According to PBEsol, CoCu2 (space group C2/m) (on the lattice of IrCu2) has an avg. NN distance rNN of 2.488 Å and a ⟨dNN⟩ (Co site, 12-fold coordination) of 2.589 Å.
According to r²SCAN, CuMoNbTi (space group F-43m) (+1% biaxial strain in the (001) plane, other dimensions held) has an avg. NN distance rNN of 2.740 Å, a minimum distance from Nb to its nearest neighbors of 2.740 Å and a largest Nb–ligand distance in the first coordination shell of 2.740 Å.
At the r²SCAN level, AgPO3 (space group C2/m) (on the lattice of AgAsO3) shows an avg. NN distance rNN of 1.881 Å and a ⟨dNN⟩ (P site, 6-fold coordination) of 1.795 Å.
At the r²SCAN level, ordered In0.25Al0.75N (space group P3m1) (+3% uniaxial strain along [0001], other dimensions held) shows an avg. NN distance rNN of 1.938 Å, a minimum distance from N to its nearest neighbors of 1.896 Å and a largest N–ligand distance in the first coordination shell of 2.088 Å.